{"formula": "CsRbBiTlCl₆", "sg": "F4̄3m", "xc": "WC", "calculated band gap [eV]": 1.7}
{"formula": "2H-MoTe₂", "sg": "P6₃/mmc", "case": "+1% uniaxial strain parallel to [112̄0]", "xc": "r²SCAN+rVV10", "minimum optical phonon frequency ω_min at the Γ point (imaginary modes negative) [cm^-1]": 23.25}